Task: estimate the transition-state theory on rev-vdW-DF2//r2SCAN+rVV10 result for tetrakis(dimethylamido)hafnium adsorbed on a full inhibitor layer of aniline (bound by aniline → C6H6N* + ½ H2; 3.3 per nm²), less one molecule per cell, on bare Ru(10-10) (0.92 nm² cell, gas at 10 Pa) (remark: not checked against measurements; crowded by its periodic images; its electronic state is in doubt; r2SCAN+rVV10's magnetism here may be an artefact; with estimated vibrations).
Answer: log10 of the equilibrium fractional coverage by the intact molecule, ignoring reactions (250 °C) -5.5

Q: What does optB88-vdW//r2SCAN+rVV10 give for the reaction [C4H11O3Si]* + Mo(CO)6 → [C4H11O3Si]Mo(CO)5* + CO at a full inhibitor layer of butyltrihydroxysilane (bound by Si(nBu)(OH)3 → SiC4H11O3* + ½ H2; 5.6 per nm²) on clean TiN (100) facet (in-plane cell area 1.78 nm²) (remark: not checked against measurements; from a constrained structure, not a true saddle)?
A: The transition-state energy (relative to the separated reactants) is 6.23 eV and the activation barrier (from the adsorbed state) is 6.66 eV.

Task: estimate the transition-state theory on r2SCAN+rVV10 result for WOCl4 adsorbed on a full inhibitor layer of aniline (bound by aniline → C6H6N* + ½ H2; 2.7 per nm²) on W(110) (clean surface) (10 Pa gas pressure, 1.48 nm² cell) (remark: not checked against measurements; each molecule is taken to wait as the bound ion; the adsorbed precursor is ionized, so this holds only at about one per cell; with estimated vibrations).
Answer: log10 of the equilibrium fractional coverage by the intact molecule, ignoring reactions (400 °C) 0.0

Q: What does rev-vdW-DF2//r2SCAN+rVV10 give for HfCl4 adsorbed on a full inhibitor layer of benzoic acid (bound by PhCOOH + OH* → C7H5O2* + H2O; 5.0 per nm²) on amorphous HfO₂ with 6.7 OH per 100 Å² of surface (in-plane cell area 1.19 nm²) (remark: not checked against measurements; one patch of a glass that a learned potential made)?
A: The molecular adsorption energy (negative if bound) is -0.38 eV.

Task: estimate the r2SCAN+rVV10 result for the reaction [C6H5O]* + HfCl4 → Cl* + [C6H5O]HfCl3 at a full inhibitor layer of phenol (bound by phenol + OH* → C6H5O* + H2O; 4.1 per nm²) on amorphous SiO₂ with 4.1 OH per 100 Å² of surface (in-plane cell area 1.45 nm²) (remark: one patch of a glass that a learned potential made; the slab has a lower form).
Answer: Bader charge of the reacting Si atom at the transition state 3.30 e, Bader charge of the reacting O atom at the transition state -1.39 e, Bader charge of the reacting Hf atom at the transition state 2.45 e and Bader charge of the reacting Cl atom at the transition state -0.68 e

Q: What does transition-state theory on optB88-vdW//r2SCAN+rVV10 give for the reaction Ru(dmpd)2 → C14H21Ru* + H* (by C-H scission; Ru(dmpd)2 = bis(2,4-dimethylpentadienyl)ruthenium) at a full inhibitor layer of aniline (bound by aniline → C6H6N* + ½ H2; 5.4 per nm²), less one molecule per cell, on Cu(111) (clean surface) (10 Pa gas pressure, 1.48 nm² cell) (remark: not checked against measurements; a product has no bond to the surface, and might desorb; with estimated vibrations)?
A: The log10 of the net rate per site in s⁻¹, ignoring competing reactions (150 °C) is -30.0, the log10 of the net rate per site in s⁻¹, ignoring competing reactions (250 °C) is -24.4 and the log10 of the net rate per site in s⁻¹, ignoring competing reactions (350 °C) is -20.6.